Calculated properties

Crystal  Space group  Case  Functional  Remark  Result
IrNiCu₄ intermetallic  P4/mmm  -  BEEF-vdW  -  average DOS within approximately ±0.2 eV of the Fermi level 0.767 states/eV per atom
Hf₂Ni₄ZnGa intermetallic  P3̄m1  (112̄0)-oriented surface, 10.1 Å thick film  DFT (PBEsol)  -  average DOS within approximately ±0.2 eV of the Fermi level 0.650 states/eV per atom
Ti5Cu  Cmmm  -  optB88-vdW  -  average DOS within approximately ±0.2 eV of the Fermi level 1.561 states/eV per atom
Nb₆PtGa intermetallic  I4/mmm  (100)-oriented surface, 9.5 Å thick film  HSE12s  doubtful  average DOS within approximately ±0.2 eV of the Fermi level 0.929 states/eV per atom
vanadium tantalum carbide (VTaC₂)  C2/m  (100)-oriented surface, 6.5 Å thick film  hybrid DFT (HSE06)  -  average DOS within approximately ±0.2 eV of the Fermi level 0.297 states/eV per atom
magnesium lanthanum palladium germanide (MgLaPd₂Ge₂)  P3̄m1  -  hybrid DFT (HSE06)  -  average DOS within approximately ±0.2 eV of the Fermi level 0.428 states/eV per atom
RhSn₂ intermetallic  Fm3̄m  (311)-oriented surface, 11.4 Å thick film  r2SCAN+SOC  -  average DOS within approximately ±0.2 eV of the Fermi level 0.448 states/eV per atom
Rh4InSe8  F-43m  (001) surface, 5.3 Å film  DFT (PBEsol)  -  average DOS within approximately ±0.2 eV of the Fermi level 0.619 states/eV per atom
NbRh₂Al intermetallic  P4/mmm  -  DFT (LDA)  -  average DOS within approximately ±0.2 eV of the Fermi level 0.554 states/eV per atom; average electron speed at the Fermi level 5.637 10⁵ m/s
Nb4RhPt3  P4/mmm  (110) surface, 9.9 Å film  rev-vdW-DF2  -  average DOS within approximately ±0.2 eV of the Fermi level 0.929 states/eV per atom
YIrSn intermetallic  Pnma  (001)-oriented surface, 11.9 Å thick film  hybrid DFT (HSE06)  -  average DOS within approximately ±0.2 eV of the Fermi level 0.511 states/eV per atom
FeCo4Ge  -  (100) film, about 15 Å thick (on the ordered crystal's own axes)  DFT (LDA)  -  average DOS within approximately ±0.2 eV of the Fermi level 1.244 states/eV per atom; spin polarisation of the electronic states near the Fermi level -51.65 %; largest atomic spin magnetic moment 2.307 μB
strontium copper oxide (Sr₂Cu₃O₅)  Cmmm  (100)-oriented surface, 3.9 Å thick film  r2SCAN+D3(BJ)  -  average DOS within approximately ±0.2 eV of the Fermi level 0.451 states/eV per atom
aluminum sulfide (Al₅S₈)  F4̄3m  (001)-oriented surface, 9.8 Å thick film  DFT (PBEsol)  -  average DOS within approximately ±0.2 eV of the Fermi level 0.311 states/eV per atom
ordered AlP₀.₅As₀.₅  R3̄m  (112̄0)-oriented surface, 9.0 Å thick film  DFT (r2SCAN)  -  average DOS within approximately ±0.2 eV of the Fermi level 0.121 states/eV per atom
Sc₃Mo₄ intermetallic  I4/mmm  (101)-oriented surface, 9.4 Å thick film  optB88-vdW  -  average DOS within approximately ±0.2 eV of the Fermi level 1.333 states/eV per atom
zirconium iridium silicide (ZrIrSi)  Pnma  (100)-oriented surface, 13.0 Å thick film  DFT (PBEsol)  -  average DOS within approximately ±0.2 eV of the Fermi level 0.668 states/eV per atom
InS₂Se₂Ta₂  Imm2  -  r2SCAN+SOC  -  average DOS within approximately ±0.2 eV of the Fermi level 0.359 states/eV per atom
palladium zirconium tungsten selenide (PdZrWSe₆)  Cm  2D slab, 1 layer thick  r2SCAN+SOC  -  average DOS within approximately ±0.2 eV of the Fermi level 0.269 states/eV per atom
Nb3C2  R-3c  (0001) surface, 7.5 Å film  hybrid DFT (HSE06)  -  average DOS within approximately ±0.2 eV of the Fermi level 0.556 states/eV per atom
MgMo₄Ir₅ intermetallic  P4/mmm  (110)-oriented surface, 7.8 Å thick film  HSE03  doubtful  average DOS within approximately ±0.2 eV of the Fermi level 0.717 states/eV per atom
barium calcium nickel germanide (BaCaNi₄Ge₂)  P6̄m2  (112̄0)-oriented surface, 4.1 Å thick film  DFT (PBEsol)  doubtful  average DOS within approximately ±0.2 eV of the Fermi level 0.516 states/eV per atom
Ba₃In₂Bi₄ intermetallic  C2/m  -  DFT (r2SCAN)  -  average DOS within approximately ±0.2 eV of the Fermi level 0.161 states/eV per atom
titanium carbide (Ti₄C)  R3̄m  (101̄1)-oriented surface, 7.7 Å thick film  vdW-DF-cx  -  average DOS within approximately ±0.2 eV of the Fermi level 1.085 states/eV per atom